DFT results

Crystal, Symmetry, System, Method, Remark, Result
VGeO4, I41md, "(110) facet, d_slab = 6.6 Å", mBEEF, -, maximum local spin moment 1.217 Bohr magnetons
ZnAs4, P21/c, -, HSE, doubtful: it includes the strain energy of another functional's geometry, heat of formation -0.1 eV per atom
ordered Hf0.8Ti0.2S0.2Se1.8, Cm, -, PET-OMAD-S+D3(BJ) (machine-learned potential), -, lowest zone-center optical phonon frequency (negative if imaginary) 49.97 1/cm
AmP, Fm-3m, -, PBEsol+SOC, -, density of electronic states g(E) within roughly 0.4 eV on either side of the Fermi level 1.809 states/eV per atom; maximum local spin moment 5.629 Bohr magnetons; max. abs. orbital moment on a single atom 1.158 Bohr magnetons
InPd2Hf, P4/mmm, "Mg(In) center, 1 in every 8, with +1.6% equibiaxial strain parallel to (001) in the ordered crystal's frame", PET-MAD-S 1.6 (machine-learned potential), -, ΔE_sub -0.3 eV
In4Al7GeAs10Sb2, Cm, far pair, PET-OMat-S (machine-learned potential), -, defect–defect interaction energy (negative if attractive) -0.011 eV
dititanium carbide (Ti2C), Fd-3m, "P(C) center, 25% P substitution", DFT-LDA, -, density of electronic states g(E) within roughly 0.4 eV on either side of the Fermi level 0.791 states/eV per atom
calcite-type ytterbium orthoborate, -, "Va(Yb)^0 center, supercell size: 40 atoms", DD-PBE0, 4f levels left out; 4f moments left out, calculated largest energy gap near the Fermi level 5.962 eV; calculated energy separation between the highest filled and lowest empty states 0.000 eV; total spin moment m_s of the cell 3 Bohr magnetons; maximum local spin moment 0.363 Bohr magnetons